PET-MAD-S 1.6 (machine-learned potential) predicts that tetragonal LaFeSi [P4/nmm, no. 129] (under 5 GPa pressure) has a volume of 18.1 Å³ per atom. PBE gives a nanosheet of SnTe an ionization potential of 4.15 eV. LDA gives hexagonal Sc2BiAlO6 [P-6m2, no. 187] (under 16 GPa pressure) (remark: doubtful) a lattice constant c of 11.19 Å. r2SCAN+D3(BJ) predicts that MgCdZn2O4 [Amm2] (-0.75% uniaxial strain along [010]) has a mean electron effective mass of 0.23 electron masses. MACE-MPA-0 (machine-learned potential) predicts that tetragonal Ba3HfTi2O9 [P4mm, no. 99] has a volume of 13.8 Å³ per atom. r2SCAN gives hexagonal AuCo4In3 [P-6m2, no. 187] (under 7.5 GPa pressure) a net magnetic moment of 0.93 μB per atom. PBE gives tetragonal Ni9Al3C [P4/mmm, no. 123] (under biaxial strain of +1.2% in the (001) plane) a strain normal to the (001) plane of -1.470 %. Experimentally, Pd3Fe (Pm-3m) has an ordered moment of 2.73 μB (Cu3Au type, for Fe, 300 K, neutron diffraction and magnetization). revPBE gives L12 Pd3Fe a density of states within about 0.2 eV of the Fermi level of 0.719 states/eV per atom, a mean Fermi velocity of 3.046 10⁵ m/s, a spin polarisation near the Fermi level of -47.05 % and a largest spin moment on one atom of 3.341 μB.